Calculated properties

[rev-vdW-DF2] reaction Ni(tmeda)Cl2* → Ni(tmeda)Cl* + Cl* on Ni/Si-terminated NiSi(111) precovered with 5.2 CH3 per nm², 1.54 nm² cell, tmeda: tetramethylethylenediamine (remark: DFT didn't follow the whole path): length of the breaking Ni-Cl bond in the transition state = 2.29 angstrom, imaginary frequency of the transition state (magnitude, rigid slab) = 42 cm^-1, net Bader charge of the adsorbate at the transition state = -0.28 e, ZPE correction to E_a,fwd = -0.05 eV